DFT (r2SCAN) run on AgRuAu₂ (space group #119) finished: average DOS within approximately ±0.2 eV of the Fermi level = 0.683 states/eV per atom, mean Fermi velocity ⟨v_F⟩ = 3.467 10⁵ m/s, spin polarisation of the electronic states near the Fermi level = -63.09 %, maximum local spin moment = 2.127 μB
hybrid DFT (HSE06) run on Pt₅AlSn (space group #123) finished: average DOS within approximately ±0.2 eV of the Fermi level = 0.320 states/eV per atom, arithmetic mean of the Voigt and Reuss shear moduli = 75.92 GPa, VRH-averaged elastic modulus E = 202.3 GPa, C11 = 263.8 GPa, C12 = 170.2 GPa, C13 = 168.1 GPa
DFT (PBEsol) run on WRu2Ni (space group P4/mmm), +2% uniaxial strain along [001] finished: average DOS within approximately ±0.2 eV of the Fermi level = 0.629 states/eV per atom, mean Fermi velocity ⟨v_F⟩ = 4.355 10⁵ m/s, elastic strain energy = 4.235 meV per atom, applied uniaxial stress (σ > 0 for tension) = 5.351 GPa
DFT (PBEsol) run on Pt₇Ni (space group #225), (001) plane strained biaxially by +1% finished: average DOS within approximately ±0.2 eV of the Fermi level = 1.682 states/eV per atom, spin polarisation of the electronic states near the Fermi level = -25.72 %, maximum local spin moment = 0.910 μB, elastic strain energy = 2.582 meV per atom, avg. in-plane stress (+ = tension) = 2.717 GPa
TM run on HfWS2Te2 (space group P3m1) finished: average DOS within approximately ±0.2 eV of the Fermi level = 0.382 states/eV per atom
TM run on MgTiCu₂ (space group #225) finished: average DOS within approximately ±0.2 eV of the Fermi level = 0.566 states/eV per atom, mean Fermi velocity ⟨v_F⟩ = 3.919 10⁵ m/s
DFT (PBEsol) run on Mg₂Cu₃S₄Te (space group #160), uniaxially strained by -1.5% along [0001] finished: average DOS within approximately ±0.2 eV of the Fermi level = 0.638 states/eV per atom, elastic strain energy = 1.319 meV per atom, applied uniaxial stress (σ > 0 for tension) = -1.314 GPa
DFT (LDA) run on TiVInC (space group #187) finished: average DOS within approximately ±0.2 eV of the Fermi level = 0.651 states/eV per atom
SCAN run on ordered SnSe₀.₅Te₀.₅ (space group #59), in the unit cell of Pb₂SeTe finished: average DOS within approximately ±0.2 eV of the Fermi level = 0.075 states/eV per atom
WC run on Nb3Rh (space group Pm-3n), +1.5% biaxial strain in the (001) plane finished: average DOS within approximately ±0.2 eV of the Fermi level = 0.796 states/eV per atom
rMS-RPBEl run on ScNbCo₄ (space group #216), (110) plane strained biaxially by -1% finished: average DOS within approximately ±0.2 eV of the Fermi level = 1.254 states/eV per atom, elastic strain energy = 3.198 meV per atom, avg. in-plane stress (+ = tension) = -3.946 GPa
DFT (LDA) run on ordered Si₀.₅Ge₀.₁₂₅Sn₀.₃₇₅ (space group #3), uniaxially strained by +1.2% along [001] finished: average DOS within approximately ±0.2 eV of the Fermi level = 0.037 states/eV per atom